DFT results

We ran ωB97M-V/C-PCM//B3LYP-D4 on the splitting of the SiF-Si bond by HF2⁻ beneath the dimer of a water-solvated nine-atom Si(100) cage with dangling bonds saturated by hydrogen (microsolvated by 3 extra waters, 1 mol/L etchant, associative route) (remark: this method missed its lab check; the change with temperature is unreliable; rough, as its top isn't a saddle; B3LYP-D4 and ωB97M-V disagree, so the saddle may be misplaced) and found that its log10(k_Eyring/s⁻¹) per bond at 80 °C with 1 mol/L etchant is 1.6. We ran PBE0-D3(BJ)/SMD//B3LYP-D4 on F⁻ attack on Si(OH)3-H in water with cleavage of the Si–H bond (microsolvated by 3 extra waters, 1 mol/L etchant, associative route) (remark: this method missed its lab check; the change with temperature is unreliable) and found that its log10(k_Eyring/s⁻¹) per bond at 80 °C with 1 mol/L etchant is 1.4. When the Hf–O bond-breaking reaction of the HfO2 model cluster Hf(OH)3-OHf(OH)3 with HO2⁻ (O–O bond retained) in water (3 extra explicit H2O, [etchant] = 1 M, incoming ligand coordinates to the metal first) is calculated with ωB97M-V/C-PCM//B3LYP-D4 (remark: this method missed its lab check; the change with temperature is unreliable; the metal has fewer neighbors than in many solids, so may react far more easily than its film; the metal may hold too few waters; ωB97M-V's barriers on metals are below measured ones; forms with a further bridge, which can be much lower, were left out), the log10(k_Eyring/s⁻¹) per bond at 80 °C with 1 mol/L etchant is 2.8. We ran PBE0-D3(BJ)/SMD//B3LYP-D4 on the splitting of the Ge-H bond of the SiGe model compound GeH(SiH3)(OH)-H by the F⁻ anion in water (microsolvated by 3 extra waters, 1 mol/L etchant, associative route) (remark: this method missed its lab check; the change with temperature is unreliable; rough, as its top isn't a saddle; ωB97M-V's barriers for Ge and SiGe are far above those from measured etch rates) and found that its log10(k_Eyring/s⁻¹) per bond at 80 °C with 1 mol/L etchant is -10.3. When the breaking of the Si-N bond of the SiN_x model cluster SiF3-NHSiH3 by the H3PO4/H3O⁺ pair in water (associative mechanism, 3 additional explicit waters, preformed etchant complex at 1 mol/L) is calculated with LC-ωPBE-D3(BJ)/SMD//B3LYP-D4 (remark: this method missed its lab check; the change with temperature is unreliable; ωB97M-V's Si-N barriers are far below those from measured etch rates), the log₁₀(k_TST/s⁻¹) per bond (80 °C, [preassociated etchant] = 1 M) is 4.3 and the log₁₀(k_TST/s⁻¹) per bond (160 °C, [preassociated etchant] = 1 M) is 6.1. When the [PH(O)2-F]⁻ + OH⁻ reaction (P–F bond cleavage, aqueous) (3 extra explicit H2O, [etchant] = 1 M, direct route, no adduct) is calculated with LC-ωPBE-D3(BJ)/SMD//B3LYP-D4 (remark: this method missed its lab check; the change with temperature is unreliable; continuum solvation is poor at so high a charge), the log10(k_Eyring/s⁻¹) per bond at 80 °C with 1 mol/L etchant is -1.4. We ran r2SCAN-D4/SMD//B3LYP-D4 on aqueous Si–O cleavage of SiH3-OH by the HF/H3O⁺ pair (associative mechanism, 3 additional explicit waters, preformed etchant complex at 1 mol/L) (remark: this method missed its lab check; the change with temperature is unreliable) and found that its log₁₀(k_TST/s⁻¹) per bond (80 °C, [preassociated etchant] = 1 M) is 5.0. We ran DLPNO-CCSD(T)/CBS//B3LYP-D4 plus ωB97M-V/SMD solvation on the aqueous cleavage of the Ge-Si bond of GeH(SiH3)(OH)-SiH3 (a cluster model of SiGe) by OH⁻ (3 further explicit waters, etchant at 1 mol/L, associative path) (remark: this method missed its lab check; the change with temperature is unreliable; ωB97M-V's barriers for Ge and SiGe are far above those from measured etch rates) and found that its log10(k_Eyring/s⁻¹) per bond at 80 °C with 1 mol/L etchant is -1.9. When the aqueous cleavage of the Si-P bond of SiH2(OH)-PH2 (a cluster model of phosphorus-doped silicon) by OH⁻ (3 further explicit waters, etchant at 1 mol/L, associative path) is calculated with ωB97M-V/C-PCM//B3LYP-D4 (remark: this method missed its lab check; the change with temperature is unreliable), the log10(k_Eyring/s⁻¹) per bond at 80 °C with 1 mol/L etchant is 4.6. We ran PBE0-D3(BJ)/SMD//B3LYP-D4 on AcOOH-mediated oxidation of the silicon model compound Si(SiH3)F2–SiH3 at its Si–Si bond in water (stepwise oxidative pathway, 1 M etchant, 3 added explicit waters) (remark: this method missed its lab check; the change with temperature is unreliable) and found that its log10(k_Eyring/s⁻¹) per bond at 80 °C with 1 mol/L etchant is 4.5. We ran ωB97M-V/C-PCM//B3LYP-D4 on the aqueous cleavage of the Si-O bond of Si(OH)3-OH by water (helped by H3PO4) (microsolvated by 3 extra waters, 1 mol/L etchant, associative route) (remark: this method missed its lab check; the change with temperature is unreliable) and found that its log10(k_Eyring/s⁻¹) per bond at 80 °C with 1 mol/L etchant is -2.9 and its log10(k_Eyring/s⁻¹) per bond at 160 °C with 1 mol/L etchant is -2.1. When aqueous Si-O scission with H2SO4 as the etching species (Si(OSiH3)2(OH)-OSiH3 cluster for SiO2) (associative mechanism, 3 additional explicit waters, preformed etchant complex at 1 mol/L) is calculated with ωB97M-V/C-PCM//B3LYP-D4 (remark: this method missed its lab check; the change with temperature is unreliable), the log₁₀(k_TST/s⁻¹) per bond (80 °C, [preassociated etchant] = 1 M) is 1.0 and the log₁₀(k_TST/s⁻¹) per bond (160 °C, [preassociated etchant] = 1 M) is 1.2. We ran PBE0-D3(BJ)/SMD//B3LYP-D4 on the aqueous cleavage of the In-As bond of In(OH)2(H2O)-AsH2 (a cluster model of InAs) by HCl (3 further explicit waters, etchant at 1 mol/L, its parts already together, a path on which the metal first binds the new group) (remark: this method missed its lab check; the change with temperature is unreliable; the metal has fewer neighbors than in many solids, so may react far more easily than its film; the metal may hold too few waters; ωB97M-V's barriers on metals are below measured ones) and found that its log₁₀(k_TST/s⁻¹) per bond (80 °C, [preassociated etchant] = 1 M) is -1.1. We ran PBE0-D3(BJ)/SMD//B3LYP-D4 on silicon–hydrogen bond cleavage by the H2F3⁻ ion in water for silicon modeled as a Si(SiH3)3-H cluster (microsolvated by 3 extra waters, 1 mol/L etchant, associative route) (remark: this method missed its lab check; the change with temperature is unreliable) and found that its log10(k_Eyring/s⁻¹) per bond at 80 °C with 1 mol/L etchant is -0.7. When the aqueous cleavage of the Sn-O bond of Sn(OH)3-OZn(OH)(H2O)2 (a cluster model of an oxide of In, Ga, Zn or Sn, such as IGZO or ITO) by OH⁻ (hydrolytic pathway, 1 M etchant, 3 added explicit waters) is calculated with ωB97M-V/C-PCM//B3LYP-D4 (remark: this method missed its lab check; the change with temperature is unreliable; the metal has fewer neighbors than in many solids, so may react far more easily than its film; the metal may hold too few waters; ωB97M-V's barriers on metals are below measured ones; forms with a further bridge, which can be much lower, were left out), the log10(k_Eyring/s⁻¹) per bond at 80 °C with 1 mol/L etchant is 5.1. When the hydrolytic cleavage in water of the germanium–hydrogen bond of germanium modeled as a GeH(GeH3)2–H cluster (neat H₂O, direct path not via an adduct, 3 added explicit H₂O) is calculated with DLPNO-CCSD(T)/CBS//B3LYP-D4 plus ωB97M-V/SMD solvation (remark: this method missed its lab check; the change with temperature is unreliable; ωB97M-V's barriers for Ge and SiGe are far above those from measured etch rates), the log10 of the per-bond transition state theory rate in s⁻¹ at 80 °C in pure H2O is -19.9 and the log10 of the per-bond transition state theory rate in s⁻¹ at 160 °C in pure H2O is -15.4. When the aqueous cleavage of the Si-O bond of SiF3-OSi(OH)3 (a cluster model of SiO2) by HO2⁻ (keeping its O-O bond) (3 further explicit waters, etchant at 1 mol/L, associative path) is calculated with ωB97M-V/C-PCM//B3LYP-D4 (remark: this method missed its lab check; the change with temperature is unreliable), the log10(k_Eyring/s⁻¹) per bond at 80 °C with 1 mol/L etchant is 2.6. We ran LC-ωPBE-D3(BJ)/SMD//B3LYP-D4 on the aqueous Si-N bond-breaking etch reaction between two HF molecules and the Si(NH2)2(OH)-NHSiH3 cluster model of SiN_x (associative mechanism, 3 additional explicit waters, preformed etchant complex at 1 mol/L) (remark: this method missed its lab check; the change with temperature is unreliable; probably overstates the barrier, as another protonated group would leave first; ωB97M-V's Si-N barriers are far below those from measured etch rates) and found that its log₁₀(k_TST/s⁻¹) per bond (80 °C, [preassociated etchant] = 1 M) is 4.8. When the aqueous cleavage of the Si-O bond of Si(OSi(OH)3)2F-OSi(OH)3 (a cluster model of SiO2) by water (helped by H3PO4) (microsolvated by 3 extra waters, 1 mol/L etchant, associative route) is calculated with LC-ωPBE-D3(BJ)/SMD//B3LYP-D4 (remark: this method missed its lab check; the change with temperature is unreliable), the log10(k_Eyring/s⁻¹) per bond at 80 °C with 1 mol/L etchant is 1.2 and the log10(k_Eyring/s⁻¹) per bond at 160 °C with 1 mol/L etchant is 1.0. When HF2⁻-induced splitting of the Nb–N bond in the oxidized niobium nitride surface model NbO(OH)2-NHNbO(OH)2 under aqueous conditions (3 extra explicit H2O, [etchant] = 1 M, incoming ligand coordinates to the metal first) is calculated with r2SCAN-D4/SMD//B3LYP-D4 (remark: this method missed its lab check; the change with temperature is unreliable; the metal has fewer neighbors than in many solids, so may react far more easily than its film; the metal may hold too few waters; ωB97M-V's barriers on metals are below measured ones; forms with a further bridge, which can be much lower, were left out), the log10(k_Eyring/s⁻¹) per bond at 80 °C with 1 mol/L etchant is 8.5. When the aqueous cleavage of the Si-F bond of Si(OH)3-F by HO2⁻ (keeping its O-O bond) (microsolvated by 3 extra waters, 1 mol/L etchant, associative route) is calculated with LC-ωPBE-D3(BJ)/SMD//B3LYP-D4 (remark: this method missed its lab check; the change with temperature is unreliable), the log10(k_Eyring/s⁻¹) per bond at 80 °C with 1 mol/L etchant is 7.7. When the wet-chemical oxidation of the germanium–tin bond in GeF3–SnH3 (GeSn cluster model) by aqueous peracetic acid (stepwise oxidative pathway, 1 M etchant, 3 added explicit waters) is calculated with LC-ωPBE-D3(BJ)/SMD//B3LYP-D4 (remark: this method missed its lab check; the change with temperature is unreliable), the log10(k_Eyring/s⁻¹) per bond at 80 °C with 1 mol/L etchant is -4.5. When the aqueous cleavage of the Si-Sn bond of SiF3-SnH3 (a cluster model of SiGeSn) by F⁻ (3 further explicit waters, etchant at 1 mol/L, associative path) is calculated with r2SCAN-D4/SMD//B3LYP-D4 (remark: this method missed its lab check; the change with temperature is unreliable; rough, as its top isn't a saddle), the log10(k_Eyring/s⁻¹) per bond at 80 °C with 1 mol/L etchant is 7.5. When the H2SO4-promoted aqueous-phase hydrolysis of the Si-O linkage in the Si(OH)3-OSi(OH)3 cluster representing SiO2 (associative mechanism, 3 additional explicit waters, preformed etchant complex at 1 mol/L) is calculated with ωB97M-V/C-PCM//B3LYP-D4 (remark: this method missed its lab check; the change with temperature is unreliable), the log₁₀(k_TST/s⁻¹) per bond (80 °C, [preassociated etchant] = 1 M) is 1.6 and the log₁₀(k_TST/s⁻¹) per bond (160 °C, [preassociated etchant] = 1 M) is 1.7. We ran ωB97M-V/C-PCM//B3LYP-D4 on the aqueous cleavage of the Si-O bond of Si(OSiH3)2(SiH3)-OSiH3 (a cluster model of silicon's native oxide) by HF (3 further explicit waters, etchant at 1 mol/L, associative path) (remark: this method missed its lab check; the change with temperature is unreliable) and found that its log10(k_Eyring/s⁻¹) per bond at 80 °C with 1 mol/L etchant is 0.5. We ran r2SCAN-D4/SMD//B3LYP-D4 on cleavage of the Si–C bond in SiF3-CH3, a molecular model of low-k organosilicate glass, by the OH⁻ ion in water (microsolvated by 3 extra waters, 1 mol/L etchant, associative route) (remark: this method missed its lab check; the change with temperature is unreliable) and found that its log10(k_Eyring/s⁻¹) per bond at 80 °C with 1 mol/L etchant is -5.9. We ran LC-ωPBE-D3(BJ)/SMD//B3LYP-D4 on HF-mediated B–F bond scission of [B(OH)F2-F]⁻ by water in aqueous medium (1 M etchant, +3 explicit H2O, dissociative route) (remark: this method missed its lab check; the change with temperature is unreliable; rough, as its top isn't a saddle) and found that its log10(k_Eyring/s⁻¹) per bond at 80 °C with 1 mol/L etchant is -2.0. When Si–N bond cleavage in the silicon oxynitride cluster model Si(OSiH3)3-NHSiH3 by HF2⁻ in aqueous solution (microsolvated by 3 extra waters, 1 mol/L etchant, associative route) is calculated with LC-ωPBE-D3(BJ)/SMD//B3LYP-D4 (remark: this method missed its lab check; the change with temperature is unreliable; ωB97M-V's Si-N barriers are far below those from measured etch rates), the log10(k_Eyring/s⁻¹) per bond at 80 °C with 1 mol/L etchant is 3.1. When Si–N bond cleavage in the silicon nitride cluster model Si(OH)3-NHSiH3 by F⁻ with NH4⁺ in aqueous solution (associative mechanism, 3 additional explicit waters, preformed etchant complex at 1 mol/L) is calculated with r2SCAN-D4/SMD//B3LYP-D4 (remark: this method missed its lab check; the change with temperature is unreliable; ωB97M-V's Si-N barriers are far below those from measured etch rates), the log₁₀(k_TST/s⁻¹) per bond (80 °C, [preassociated etchant] = 1 M) is 6.1. We ran r2SCAN-D4/SMD//B3LYP-D4 on the aqueous cleavage of the Ti-N bond of Ti(NH2)3-NHTi(NH2)3 (a cluster model of a nitrogen-rich nitride of Ti) by HO2⁻ (keeping its O-O bond) (3 extra explicit H2O, [etchant] = 1 M, direct route, no adduct) (remark: this method missed its lab check; the change with temperature is unreliable; the metal has fewer neighbors than in many solids, so may react far more easily than its film; the metal may hold too few waters; ωB97M-V's barriers on metals are below measured ones; forms with a further bridge, which can be much lower, were left out) and found that its log10(k_Eyring/s⁻¹) per bond at 80 °C with 1 mol/L etchant is 9.9. When Si-N bond breaking by H2O (H3PO4-assisted, aqueous, Si3N4 cluster model Si(OH)3-N(SiH3)2) (microsolvated by 3 extra waters, 1 mol/L etchant, associative route) is calculated with PBE0-D3(BJ)/SMD//B3LYP-D4 (remark: this method missed its lab check; the change with temperature is unreliable; ωB97M-V's Si-N barriers are far below those from measured etch rates), the log10(k_Eyring/s⁻¹) per bond at 80 °C with 1 mol/L etchant is -0.3 and the log10(k_Eyring/s⁻¹) per bond at 160 °C with 1 mol/L etchant is 0.1. We ran ωB97M-V/C-PCM//B3LYP-D4 on the aqueous cleavage of the Al-F bond of AlF2(H2O)3-F by F⁻ (3 further explicit waters, etchant at 1 mol/L, a path on which the metal first binds the new group) (remark: this method missed its lab check; the change with temperature is unreliable; ωB97M-V's barriers on metals are below measured ones) and found that its log10(k_Eyring/s⁻¹) per bond at 80 °C with 1 mol/L etchant is 5.9.